Computed values

band alignment (HSE06, as a correction to r²SCAN+U) gives the (11-20) surface of rhombohedral Ca3MoO6 (#146) (against: GaAs) (remark: a learned potential puts a cut that couldn't be used 0.14 J/m² lower) a HSE06 CBO vs. GaAs of 0.76 eV, a hole barrier height Φ_h from GaAs (HSE06) of 2.01 eV and a limiting energy barrier from GaAs at the lowest-energy facet with the HSE06 hybrid functional of 0.76 eV.
band alignment (HSE06, as a correction to r²SCAN) predicts that the (11-20) surface of rhombohedral Gd2MgZrO6 (#146) (remark: about 0.4 eV more on a face of like energy) has a HSE06 CBO vs. GaAs of 2.81 eV.
band alignment (HSE06, as a correction to r²SCAN) gives the (110) surface of InAl2P3 (Cmc21) (against: GaAs) a HSE06 CBO vs. GaAs of 0.59 eV, a hole barrier height Φ_h from GaAs (HSE06) of 0.59 eV and a HSE06 limiting barrier height for carriers from GaAs of 0.59 eV.
band alignment (HSE06, as a correction to r²SCAN) gives the (310) surface of monoclinic Gd2TiO5 (#15) (remark: the crystal distorts in a learned potential) a HSE06 CBO vs. GaAs of 1.84 eV, a hole barrier height Φ_h from GaAs (HSE06) of 1.45 eV and a limiting energy barrier from GaAs at the lowest-energy facet with the HSE06 hybrid functional of 1.45 eV.
band alignment (HSE06, as a correction to r²SCAN) predicts that the (211) surface of pyrochlore Lu2Ge2O7 (Fd-3m) (against: GaAs) (remark: a learned potential puts a cut that couldn't be used 0.41 J/m² lower) has a HSE06 CBO vs. GaAs of 1.28 eV, a hole barrier height Φ_h from GaAs (HSE06) of 2.56 eV and a limiting energy barrier from GaAs at the lowest-energy facet with the HSE06 hybrid functional of 1.28 eV.
band alignment (HSE06, as a correction to r²SCAN) predicts that the (11-20) surface of rhombohedral Ca2ErTaO6 (#146) (remark: 4f levels left out) has a HSE06 CBO vs. GaAs of 2.88 eV, a hole barrier height Φ_h from GaAs (HSE06) of 1.84 eV and a limiting energy barrier from GaAs at the lowest-energy facet with the HSE06 hybrid functional of 1.84 eV.
band alignment (HSE06, as a correction to r²SCAN) gives the (010) surface of orthorhombic perovskite YGaO3 (against: GaAs) (remark: about 0.8 eV more on a face of like energy) a HSE06 CBO vs. GaAs of 1.97 eV.
band alignment (HSE06, as a correction to r²SCAN) gives the (110) surface of pyrochlore Sc2Si2O7 (Fd-3m) (against: GaAs) a HSE06 CBO vs. GaAs of 2.08 eV, a hole barrier height Φ_h from GaAs (HSE06) of 2.24 eV and a limiting energy barrier from GaAs at the lowest-energy facet with the HSE06 hybrid functional of 2.08 eV.
band alignment (HSE06, as a correction to r²SCAN) gives the (001) surface of monoclinic Ca2HfZrO6 (#14) (against: GaAs) (remark: from the mean of two faces 1.4 eV apart; about 1.2 eV less on a face of like energy) a HSE06 CBO vs. GaAs of 3.48 eV.
band alignment (HSE06, as a correction to r²SCAN) gives the (110) surface of cubic lutetium disilicate (#227) (against: GaAs) a HSE06 CBO vs. GaAs of 3.83 eV, a hole barrier height Φ_h from GaAs (HSE06) of 1.80 eV and a limiting energy barrier from GaAs at the lowest-energy facet with the HSE06 hybrid functional of 1.80 eV.